According to r2SCAN, tetragonal VNi(100) surface [No. 129] (8.8 Å thick) has a mean distance to the nearest neighbour of 2.400 Å, a distance between the film's outermost nuclei of 7.209 Å and a shortest distance between two atoms of 2.364 Å.